Computed values

Within r²SCAN+rVV10, tetragonal AlPd₂(100) (space group I4/mmm) (13.2 Å thick) is found to have an E_vac − EF of 4.40 eV. orthorhombic Cu₄Ti(100) (space group Pnma) (4.5 Å thick) was studied in HISS, where its E_vac − EF equals 4.45 eV. Within r2SCAN meta-GGA, trigonal V₅Nb(101̄0) (space group P3̄m1) (7.4 Å thick) is found to have an E_vac − EF of 3.93 eV. Within WC, cubic AlPtTa(110) (space group F4̄3m) (6.4 Å thick) is found to have an E_vac − EF of 4.14 eV. Within r2SCAN meta-GGA, a sheet of NbTe2 (space group P-6m2) (3 layers) is found to have an E_vac − EF of 5.24 eV. Within DFT (PBEsol), hexagonal Zn₃Ti(0001) (space group P6₃/mmc) (8.5 Å thick) is found to have an E_vac − EF of 4.06 eV. tetragonal RuNb₂Ta₂(110) (space group I4/mmm) (4.5 Å thick) was studied in HSE06 hybrid DFT, where its E_vac − EF equals 4.54 eV. Within DFT (PBEsol), a (100) thin film of AlGa₂Ta (~11 Å thick ({110} of the parent tetragonal lattice), outermost Al replaced by In) is found to have an E_vac − EF of 4.31 eV. Within HISS, the (10-10) surface of Ba2RhNi2 (space group R-3m) (3.7 Å film) (remark: doubtful: a label or description may not fit the structure that was computed) is found to have an E_vac − EF of 2.24 eV. Within HSE06 hybrid DFT, orthorhombic SnCu₂Sc₂(100) (space group Cmmm) (8.3 Å thick) is found to have an E_vac − EF of 4.24 eV. Within r²SCAN+SOC, hexagonal AlAuTi(112̄0) (space group P6̄m2) (10.9 Å thick) is found to have an E_vac − EF of 4.59 eV. Within WC, the (010) surface of TiMo (space group Pmmn) (4.7 Å film) is found to have an E_vac − EF of 3.01 eV.